DFT results

crystal & system & functional & remark & result \\
\hline
H interstitial in amorphous In-Ga-Zn-O (In:Ga:Zn = 1:1:2) & structure 2, 162 atoms per cell & HISS & a learned potential made the glass; the activation energy is too high, to judge by measurements & effective long-range hopping barrier with the deepest site as energy zero, charge +1 1.38 eV \\
V_O in a-In-Zn-O (In:Zn = 1:2) & structure 7, 156 atoms per cell & DFT-r2SCAN & a learned potential made the glass; not checked against measurements & effective long-range hopping barrier with the deepest site as energy zero, charge +2 1.11 eV \\
an O vacancy in amorphous In-Ga-Zn oxide (In:Ga:Zn = 3:1:1) & 168-atom sample no. 4 & DFT-HSE06 & a learned potential made the glass; not checked against measurements; the highest saddle's energy is only estimated & effective long-range hopping barrier with the deepest site as energy zero, charge +2 1.23 eV \\
interstitial H in amorphous In-Ga-Zn oxide (In:Ga:Zn = 2:2:1) & 168-atom sample no. 5 & HISS & a learned potential made the glass; the activation energy is too high, to judge by measurements & effective long-range hopping barrier with the deepest site as energy zero, charge +1 1.54 eV \\